Calculated properties

La on Hf's site next to Sn on Hf's site in monoclinic HfO2 [P21/c] (in its lowest form at each charge) was studied in DD-r2SCAN (remark: the pair may not be bound; its two charges lie on unlike sites or axes; not checked against measurements), where its (-1/-3) defect level above the top of the valence band equals 5.40 eV, its pressure coefficient of ε(-1/-3) − EV equals 63 meV/GPa and its pressure coefficient of the depth of the (-1/-3) charge transition level below the conduction band edge equals -55 meV/GPa.
Si on C's site next to interstitial H in C [Fd-3m] (net spin 1 μB at charge 0 and 0 μB at charge -1, in a metastable form at charge 0) was studied in DD-r2SCAN (remark: the pair isn't bound at some charges), where its (0/-1) defect level above the top of the valence band equals 3.45 eV and its (0/-1) defect level below the bottom of the conduction band equals 2.14 eV.
A Ge dopant on a Ga site next to the Ga vacancy in GaN (gallium(III) nitride) (total magnetization (μB): 1 for q = -1, 0 for q = -2) was studied in DD-r2SCAN, where its (-1/-2) defect level above the top of the valence band equals 2.18 eV and its (-1/-2) defect level below the bottom of the conduction band equals 1.51 eV.
A Nb dopant on a Zr site next to the H interstitial in monoclinic zirconium oxide (most stable configuration of each charge state) was studied in DD-r2SCAN (remark: not checked against measurements), where its (+1/0) defect level above the top of the valence band equals 4.04 eV, its pressure coefficient of ε(+1/0) − EV equals 0 meV/GPa and its pressure coefficient of the depth of the (+1/0) charge transition level below the conduction band edge equals 2 meV/GPa.